{"compound": "HfZrVN3(010) slab", "space_group": "Imm2", "system": "6.7 Å thick", "method": "HSE06", "near-Fermi-level density of states (DOS, window half-width ≈ 0.2 eV) [states/eV per atom]": 0.111, "electron spin polarization in an energy window around EF [%]": -60.40, "highest spin moment of any atom [μB]": 2.150}
{"compound": "Fe5Co6Ga", "space_group": "Immm", "method": "PBEsol+DMFT", "largest screened d-shell local moment in the paramagnetic phase [μB]": 2.488, "largest instantaneous d-shell moment m_inst [μB]": 2.725}
{"compound": "Ru4Rh3Ni(11-20) slab", "space_group": "P-6m2", "system": "4.0 Å thick", "method": "MACE-MPA-0 (machine-learned potential)", "surface energy per unit area [J/m2]": 2.7}
{"compound": "Ta3TiRu4", "space_group": "Im-3m", "method": "PBEsol", "near-Fermi-level density of states (DOS, window half-width ≈ 0.4 eV) [states/eV per atom]": 1.245}
{"compound": "Y2PtAl6Ge4", "space_group": "R-3m", "system": "neutral platinum-on-germanium antisite (7-fold site), 52-atom supercell", "method": "r²SCAN+SOC", "near-Fermi-level density of states (DOS, window half-width ≈ 0.4 eV) [states/eV per atom]": 0.232}
{"compound": "Ta3V8Au", "space_group": "P3m1", "system": "scandium substituting for tantalum (next to 3 Au, 1 Ta and 12 V), 11.1% Sc-doped", "method": "HSE06", "near-Fermi-level density of states (DOS, window half-width ≈ 0.4 eV) [states/eV per atom]": 0.649}
{"compound": "Rb2NbO3F", "space_group": "I4mm", "method": "SevenNet-0 (machine-learned potential)", "mean atomic volume [Å^3/atom]": 17}
{"compound": "Sc3Si", "space_group": "Pnma", "method": "r2SCAN", "length of lattice vector a [angstrom]": 7.203, "lattice parameter b [angstrom]": 8.483, "lattice parameter c [angstrom]": 5.729}
{"compound": "Ti2V2GeSi", "space_group": "P4mm", "system": "neutral Ge vacancy, 24-atom cell, from the pure elements", "method": "vdW-DF3-opt2", "E_form [eV]": 3.9}
{"compound": "Sc2O(101) slab", "space_group": "I4_1/amd", "system": "11.9 Å thick", "method": "vdW-DF-cx", "near-Fermi-level density of states (DOS, window half-width ≈ 0.2 eV) [states/eV per atom]": 0.921}
{"compound": "Rb2KMnF6", "space_group": "I4/m", "method": "r2SCAN", "calculated energy gap between occupied and unoccupied states [eV]": 1.303}
{"compound": "RbGaP", "space_group": "C2/m", "system": "(010) surface, 7.9 Å film", "method": "HSE06", "avg. NN distance rNN [angstrom]": 2.648, "film thickness t from the outermost nuclear positions [angstrom]": 7.120, "shortest interatomic distance d_min [angstrom]": 2.285}
{"compound": "InSb-I", "system": "titanium substituting for indium, 1/16 substitution", "method": "r2SCAN", "length of lattice vector a [angstrom]": 6.540, "average bond length at the dopant site (4 nearest neighbors) [angstrom]": 2.736, "volume change per atom [%]": -0.839}
{"compound": "KZrO3", "space_group": "C2/m", "method": "HSE06+BSE", "EB of the lowest-lying direct exciton [eV]": 1.756, "energy of the lowest optically active exciton [eV]": 3.671, "589 nm refractive index with excitonic contributions included": 2.030}
{"compound": "ordered K0.5Li0.5CuCl2(001) slab", "space_group": "I222", "system": "8.0 Å thick", "method": "LDA", "electron affinity (EA) [eV]": 3.1}
{"compound": "TiAu8", "space_group": "I4/mmm", "system": "neutral Au vacancy (next to 10 Au and 2 Ti), 27-atom cell, Au-rich", "method": "SOGGA11", "remark": "doubtful: it includes the strain energy of another functional's geometry", "E_form [eV]": 0.9}
{"compound": "Y2Pt2In", "space_group": "P4/mbm", "method": "r²SCAN+SOC", "formation energy [eV atom⁻¹]": -1.2}
{"compound": "Sn4GeS4Se", "space_group": "Cm", "system": "In substituting for Sn (site 1 of 4), 1 in 12", "method": "PBEsol", "calculated energy gap between occupied and unoccupied states [eV]": 0.000}
{"compound": "Y2Au2Sn(101) slab", "space_group": "P4_2/mnm", "system": "10.7 Å thick", "method": "r²SCAN+rVV10", "surface energy per unit area [J/m2]": 1.2}
{"compound": "PbClI", "space_group": "P3m1", "system": "free-standing 2D crystal, 3-layer stack", "method": "vdW-DF-cx", "remark": "doubtful", "electron affinity (EA) [eV]": 3.5}
{"compound": "Cs2HgF4", "space_group": "I4/mmm", "method": "r2SCAN", "mean atomic volume [Å^3/atom]": 22}
{"compound": "Sc3RuGa2AlZn2", "space_group": "Amm2", "method": "r2SCAN", "mean interatomic distance between zinc and its 6 nearest neighbouring atoms [angstrom]": 2.629}
{"compound": "SrYSe2F", "space_group": "P4/nmm", "method": "PBEsol", "C44 [GPa]": 1.98, "Poisson's ratio νH in the Hill approximation": 0.397}
{"compound": "gamma-Nb5Si3", "system": "hafnium substituting for niobium (8-fold site), 5% Hf-doped", "method": "r²SCAN+SOC", "near-Fermi-level density of states (DOS, window half-width ≈ 0.4 eV) [states/eV per atom]": 0.677}
{"compound": "full-Heusler MnCo2Al", "system": "ruthenium substituting for cobalt, 1/16 substitution", "method": "r2SCAN", "remark": "doubtful", "substitution energy [eV]": 0.0}
{"compound": "Ca2Rh3As", "space_group": "R-3m", "system": "neutral boron at an interstitial site, relative to the pure elements, supercell of 24 atoms", "method": "HSE06", "remark": "doubtful: it includes the strain energy of another functional's geometry", "E_form [eV]": 1.5}
{"compound": "AgCuO2", "space_group": "P6_3/mmc", "system": "neutral oxygen monovacancy, 32-atom supercell", "method": "r²SCAN+rVV10", "near-Fermi-level density of states (DOS, window half-width ≈ 0.4 eV) [states/eV per atom]": 0.224, "electron spin polarization in an energy window around EF [%]": -24.08, "total magnetic moment per cell [μB]": 13.97, "highest spin moment of any atom [μB]": 0.981}
{"compound": "Sr2IrCu3Ga4", "space_group": "P-4m2", "system": "neutral iridium interstitial, 30-atom supercell", "method": "HSE06", "near-Fermi-level density of states (DOS, window half-width ≈ 0.4 eV) [states/eV per atom]": 0.356}
{"compound": "enargite-type Cu3PS4", "system": "tellurium substituting for sulfur (site 1 of 3), 1/16 substitution", "method": "r2SCAN", "substitution energy [eV]": 1.3}
{"compound": "CsInBiH", "space_group": "P3m1", "method": "PBEsol", "formation energy [eV atom⁻¹]": -0.3}
{"compound": "MgSc3Ir2", "system": "(110) film, about 9 Å thick (on the ordered crystal's own axes), with Pt for the outermost Ir", "method": "PBEsol", "vacuum work function [eV]": 3.7}
{"compound": "Pb4SnSe5", "space_group": "C2/m", "method": "PET-MAD-S 1.6 (machine-learned potential)", "formation energy [eV atom⁻¹]": -0.6}